Calculated properties

With rev-vdW-DF2, we obtain for a neutral S vacancy (V$_{\mathrm{S}}$) (site 3 of 4) in orthorhombic NbW$_3$S$_8$ in #25 (24-atom simulation cell) a density of electronic states g(E) within roughly 0.4 eV on either side of the Fermi level of 0.226 states/eV per atom.